1. Ta2Cr2AlC3 in P63/mmc: PBEsol+DMFT largest persistent d-electron local moment in the paramagnet 0.617 μ_B, largest instantaneous d-electron local moment 2.018 μ_B, QP mass enhancement 1.578
2. orthorhombic TaMnIr₂ in Pmmm, at 8 GPa: PBEsol+DMFT (remark: not the ground state) largest persistent d-electron local moment in the paramagnet 1.819 μ_B, largest instantaneous d-electron local moment 2.563 μ_B
3. orthorhombic Ti₂P in Pnma: PBEsol+DMFT largest persistent d-electron local moment in the paramagnet 0.210 μ_B, largest instantaneous d-electron local moment 1.647 μ_B, QP mass enhancement 1.203
4. cubic Mo₂PtNiSi₂ in F4̄3m: PBEsol+DMFT largest persistent d-electron local moment in the paramagnet 0.632 μ_B, largest instantaneous d-electron local moment 1.898 μ_B, QP mass enhancement 1.342
5. orthorhombic Ti₂V₂CN₃ in Cmmm, +3.6% uniaxial strain along [001], other dimensions held: PBEsol+DMFT largest persistent d-electron local moment in the paramagnet 0.399 μ_B, largest instantaneous d-electron local moment 1.816 μ_B, QP mass enhancement 1.438
6. monoclinic RhAgP₂O₈ in C2/m, +2% biaxial strain in the (001) plane: PBEsol+DMFT largest persistent d-electron local moment in the paramagnet 0.041 μ_B, largest instantaneous d-electron local moment 1.078 μ_B
7. rhombohedral VMn₃Se₆ in R3̄, +0.8% biaxial strain in the (0001) plane: PBEsol+DMFT largest persistent d-electron local moment in the paramagnet 4.108 μ_B, largest instantaneous d-electron local moment 4.205 μ_B
8. trigonal CrVHfN₃ in P3m1: PBEsol+DMFT largest persistent d-electron local moment in the paramagnet 2.416 μ_B, largest instantaneous d-electron local moment 2.751 μ_B
9. trigonal NbWMoS₆ in P3m1: PBEsol+DMFT largest persistent d-electron local moment in the paramagnet 0.191 μ_B, largest instantaneous d-electron local moment 1.735 μ_B, QP mass enhancement 1.118
10. tetragonal CrCo₂Ge in P4/mmm, at 2 GPa: PBEsol+DMFT largest persistent d-electron local moment in the paramagnet 2.867 μ_B, largest instantaneous d-electron local moment 3.260 μ_B
11. tetragonal Mg₄Ta₂Pd₃Ir₃ in P4/mmm: PBEsol+DMFT largest persistent d-electron local moment in the paramagnet 0.015 μ_B, largest instantaneous d-electron local moment 0.688 μ_B, QP mass enhancement 1.002
12. HfFe2Ge in Fm-3m: PBEsol+DMFT largest persistent d-electron local moment in the paramagnet 0.074 μ_B, largest instantaneous d-electron local moment 1.632 μ_B